rhombohedral Ga5In2P5Sb2 (R3m, #160), at the lattice parameters of In2Ga5As5Sb2
functional: r²SCAN
mean distance to the nearest neighbour: 2.493 Å
mean distance from the P site to its 4 nearest neighbours: 2.530 Å

monoclinic C8H4N2S2 (P21/c, #14), external pressure of 6 GPa
functional: rVV10
electron effective mass: 3.47 m_e

Sr2Ca2Sb2S (I4/mmm), +4.5% shear strain between [001] and [110]
functional: GLLB-SC
hole mass (harmonic mean over directions): 0.421 m_e

trigonal ordered Si0.5Sn0.5 (P3m1, #156)
functional: LDA
elastic Debye temperature: 337.0 K

orthorhombic TiMg2O4 (Imma, #74), -2.4% biaxial strain parallel to (010)
functional: r²SCAN
remark: doubtful
hole mass (harmonic mean over directions): 2.039 m_e

monoclinic CuGeSiP3 (Cm, #8), -2.25% biaxial strain parallel to (100)
functional: r²SCAN
volume: 18 Å³/atom

cubic Bi2BaO4 (Fd-3m, #227)
functional: r²SCAN
volume: 20 Å³/atom

trigonal PtSn2S3Se3 (P3m1, #156), uniaxial strain ε = -0.5% along [1-100]
functional: TPSSh
calculated smallest direct gap: 1.814 eV

cubic CoRb3H6 (Fm-3m, #225)
functional: HSE
bulk modulus: 25 GPa

tetragonal Co2YP2 (I4/mmm, #139)
functional: LDA
elastic constant C13: 117.3 GPa
elastic constant C33: 289.9 GPa
elastic constant C44: 131.4 GPa
largest spin moment on one atom: 0.496 μB
magnetocrystalline anisotropy (positive for an easy axis): 0.048 meV/atom
magnetocrystalline anisotropy per volume (positive for an easy axis): 0.596 MJ/m³

orthorhombic Mg3P2O8 (Cmce, #64)
functional: PET-OMat-S (machine-learned potential)
lowest optical phonon at the zone centre (negative if imaginary): 171.0 cm⁻¹

tetragonal ordered In0.5Al0.5Se (I-42d, #122), external pressure of 0.5 GPa
functional: PBEsol0
calculated band gap: 2.5 eV

monoclinic SnAg2MgTe3Se (Cm, #8), Cm-type order, 50% pairs of dissimilar atoms
functional: HSE
calculated band gap: 0.8 eV

orthorhombic Ru3Cr5 (Cmmm, #65)
functional: LDA
density of states within about 0.2 eV of the Fermi level: 0.953 states/eV per atom
largest spin moment on one atom: 0.087 μB

Ga8N4P2SbAs (Cm)
functional: PET-OMat-S (machine-learned potential)
remark: without LO-TO splitting
highest zone-center phonon: 571 cm-1

tetragonal ordered Mg0.5Zn0.5PbS2 (I-4, #82), external pressure of 3 GPa
functional: GGA-PBEsol
volume: 22 Å³/atom